DFT results

When BiRbSe2 (space group R-3m, no. 166) is calculated with SevenNet-l3i5 (machine-learned potential) (remark: without LO-TO splitting), the highest zone-center phonon is 136 cm⁻¹.